Simulation summary

[rev-vdW-DF2//r²SCAN+rVV10] H-terminated Si(110) (one H per top-layer Si atom), reaction GeCl4 → GeCl3* + Cl* (opening one of the surface's Si-Si bonds), A = 1.25 nm² per cell (remark: not checked against measurements): energy of the adsorbed products relative to the separated reactants = 0.49 eV
[optB88-vdW//r²SCAN+rVV10] hydroxylated monoclinic HfO2(-111), with 2.3 terminal OH and 2.3 bridging OH per nm², reaction O-H* + MoF6 → O-MoF5* + HF (with that O pulled off the surface), 1.31 nm² cell (remark: not checked against measurements): overall reaction energy, separated reactants to separated products = -2.38 eV
[r²SCAN+rVV10] 2×1 reconstruction of the Si₀.₅Ge₀.₅ (100) surface terminated with one hydrogen per dimerized atom, reaction Si-H* + MoCl5 → Si-MoCl4* + HCl, A = 1.22 nm² per cell (remark: not checked against measurements; one random arrangement of the alloy): energy of the adsorbed products relative to the separated reactants = -0.59 eV, overall reaction energy, separated reactants to separated products = -0.38 eV, byproduct desorption energy, E_des = 0.21 eV
[r²SCAN+rVV10] clean TiSi₂(001) with the C54 structure, reaction C2H5O* + H2 → EtOH + H* at a full inhibitor layer of ethanol (bound by EtOH → C2H5O* + H*; 5.1 per nm²), A = 1.57 nm² per cell (remark: this method missed its lab check on layers' densities and losses; other bonds change too; the reference surface relaxed to a lower form; the slab has a lower form; the surface rearranged as it relaxed): energy of the adsorbed products relative to the separated reactants = 0.35 eV, overall reaction energy, separated reactants to separated products = 1.56 eV, byproduct desorption energy, E_des = 1.21 eV
[rev-vdW-DF2//r²SCAN+rVV10] bare Ru(0001), reaction Ru(tmm)(CO)3 → Ru(tmm)(CO)2* + CO* (Ru(tmm)(CO)3 = tricarbonyl(trimethylenemethane)ruthenium) at a full inhibitor layer of acetone (bound by acetone → C3H5O* + ½ H2; 4.4 per nm²), less one molecule per cell,, 1.57 nm² cell (remark: not checked against measurements; the inhibitors move aside, over an unknown barrier): energy of the adsorbed products relative to the separated reactants = -1.50 eV
[optB88-vdW//r²SCAN+rVV10] bare TiN(100) slab, reaction Mo(CO)6 → Mo(CO)5* + CO* at a full inhibitor layer of bis(dimethylamino)dimethylsilane (bound by SiMe2(NMe2)2 → SiC4H12N* + C2H6N*; 1.1 per nm²), less one molecule per cell,, A = 1.78 nm² per cell (remark: not checked against measurements; its electronic state is in doubt): energy of the adsorbed products relative to the separated reactants = -2.09 eV
[HSE06-D3(BJ)//r²SCAN+rVV10] amorphous SiO₂ surface with an OH density of 4.1 nm⁻², reaction O-H* + MoCl5 → O-MoCl4* + HCl at a full inhibitor layer of octylphosphonic acid (bound by OctPO3H2 + OH* → PC8H18O3* + H2O; 4.1 per nm²), less one molecule per cell,, A = 1.45 nm² per cell (remark: not checked against measurements; one patch of a glass that a learned potential made; the reference layer relaxed to a lower form; the slab has a lower form): energy of the adsorbed products relative to the separated reactants = -0.98 eV
[rev-vdW-DF2//r²SCAN+rVV10] bare Ir(111), reaction SiC5H14N* → SiC4H12N* + CH* + H* at a full inhibitor layer of (dimethylamino)trimethylsilane (bound by SiMe3(NMe2) → SiC5H14N* + ½ H2; 1.9 per nm²), 1.59 nm² cell (remark: r2SCAN+rVV10 missed its lab check on layers' densities and losses; other bonds change too; the products may lie far above their lowest places): E_rxn, adsorbed final state = -0.91 eV
[optB88-vdW//r²SCAN+rVV10] amorphous Al₂O₃ with a surface F density of 7.2 nm⁻², reaction RuCp2 → Ru(C5H5)* + C5H5* (RuCp2 = bis(cyclopentadienyl)ruthenium), A = 1.11 nm² per cell (remark: not checked against measurements; a structure isn't fully relaxed; one patch of a glass that a learned potential made; the slab has a lower form): energy of the adsorbed products relative to the separated reactants = 1.62 eV
[rev-vdW-DF2//r²SCAN+rVV10] bare Cu(100), reaction Hf(NMe2)4 → C8H23HfN4* + H* (by C-H scission; Hf(NMe2)4 = tetrakis(dimethylamido)hafnium) at a full inhibitor layer of aniline (bound by aniline → C6H6N* + ½ H2; 3.9 per nm²), less one molecule per cell,, 1.01 nm² cell (remark: not checked against measurements; a product has no bond to the surface, and might desorb; the inhibitors move aside, over an unknown barrier): energy of the adsorbed products relative to the separated reactants = 0.10 eV
[r²SCAN+rVV10] rutile SnO₂(110) terminated by 4.7 terminal and 4.7 bridging OH groups per nm², reaction O-[C3H9Si]* + MoO2Cl2 → O-MoO2Cl* + [C3H9Si]Cl at a full inhibitor layer of (dimethylamino)trimethylsilane (bound by SiMe3(NMe2) + H* → SiC3H9* + C2H7N; 2.3 per nm²), A = 1.29 nm² per cell (remark: not checked against measurements; sensitive to the slab's thickness): energy of the adsorbed products relative to the separated reactants = -0.45 eV, overall reaction energy, separated reactants to separated products = -0.07 eV
[rev-vdW-DF2//r²SCAN+rVV10] clean (110) facet of W, reaction Al(iBu)3 → Al(iBu)2* + iBu* (Al(iBu)3 = triisobutylaluminium) at a full inhibitor layer of (dimethylamino)trimethylsilane (bound by SiMe3(NMe2) → SiC5H14N* + ½ H2; 2.0 per nm²), less one molecule per cell,, A = 1.48 nm² per cell (remark: not checked against measurements): energy of the adsorbed products relative to the separated reactants = -1.73 eV